Crystal, Space group, Functional, ρ(300 K) with SOC for 8 nm × 8 nm wire [uOhm cm]
TaBeB, P-6m2, GGA-PBEsol, 99.4
Ta1 Tc1, Pm-3m, GGA-PBEsol, 20.1
Li1 Pt1, P-6m2, GGA-PBEsol, 8.4
H2 Li2 Pt1, Immm, GGA-PBEsol, 13.1
B2 IrAl, -, GGA-PBEsol, 40.0
Au1 Cd1 Sn1, F-43m, GGA-PBEsol, 22.3
Lu1 Rh2 Sc1, Fm-3m, GGA-PBEsol, 20.1
AlB2-type ThAl2, -, GGA-PBEsol, 75.4